Simulation summary

VASP (PBEsol, Makov-Payne) run on 10^19.5 cm⁻³ Si in AlGaN with 80% Al, grown at 900 °C and Δμ(N) = −1 eV finished: log10 of the free electron concentration in cm⁻³ = 18.66, donor supersaturation Δμ = 0.370 eV
Our DFT code (r²SCAN, Freysoldt) run on AlGaN of 32% aluminum composition grown at 1050 °C and Δμ(N) = −1.1 eV with 10^17.9 silicon atoms per cm³ finished: log10 of the free electron concentration in cm⁻³ = 17.74, base-10 logarithm of the number of free and bound cation vacancies per cubic centimeter = 7.532, donor supersaturation Δμ = -0.519 eV
Our DFT code (r²SCAN, Freysoldt) run on AlGaN of 90% aluminum composition grown at 715 °C and Δμ(N) = −1.1 eV with 10^19 silicon atoms per cm³ finished: log10 of the free electron concentration in cm⁻³ = 14.80, donor supersaturation Δμ = 0.483 eV